First-principles data

We ran PBEsol on monoclinic Mn$_3$AsCl$_2$Br [Pm] (biaxially strained by -1% in the (010) plane) and found that its DOS within ~0.2 eV of E$_F$ is 0.652 states/eV per atom, its spin polarization near the Fermi level is -87.96 % and its maximum local spin moment is 4.300 μB. When orthorhombic Au$_7$Cu$_2$In$_2$ [Immm] (biaxially strained by +3% in the (001) plane) is calculated with SOGGA, the DOS within ~0.4 eV of E$_F$ is 0.325 states/eV per atom. We ran r2SCAN on rhombohedral BaMgZn$_2$ [R3m] (+2% uniaxial strain parallel to [0001]) and found that its calculated band gap is 0.00 eV. When tetragonal Ni$_3$Zn [I4/mmm] is calculated with r2SCAN (remark: doubtful: the average over energy may be far from the value at the Fermi level itself, and can even change the other way), the DOS within ~0.2 eV of E$_F$ is 0.854 states/eV per atom. We ran PBEsol on Cs2MgZnP2 [P-4m2] (remark: doubtful) and found that its directionally averaged hole effective mass (harmonic mean) is 0.359 m₀. When trigonal TaMo$_2$S$_5$Te [P3m1] is calculated with r²SCAN+D3(BJ), the volume per atom is 19.4 A^3/atom. We ran rev-vdW-DF2 on tetragonal NiO [I4/mmm] (parallel spins) and found that its a is 2.935 Å, its cell length c is 4.152 Å, its density ρ is 6.937 g/cm^3 and its average nearest-neighbor distance is 2.075 Å. As measured, NiO (Fm-3m) has a density of 6.67 g/cm³ (slightly nickel-deficient). We ran HSE06 on cubic Ga$_2$RuIr [Fm$\bar{3}$m] and found that its volume per atom is 13.5 A^3/atom. We ran AM05 on tetragonal MnCoNi$_2$Al$_4$ [P4/mmm] and found that its DOS within ~0.2 eV of E$_F$ is 0.638 states/eV per atom. We ran r2SCAN on tetragonal Zr$_5$S$_4$ [I4/m] (under an applied pressure of 20 GPa) and found that its volumetric change is -15.55 %. When hexagonal Ta$_5$AlC$_2$ [P$\bar{6}$m2] is calculated with PBEsol, the volume per atom is 14.5 A^3/atom. When monoclinic Ca$_3$Bi$_3$As$_2$PS$_3$ [Cm] is calculated with HSE06, the calculated band gap is 1.46 eV.